DFT (PBEsol) predicts that TaWGeSi3 (Amm2) has an enthalpy of formation of -0.38 eV per atom.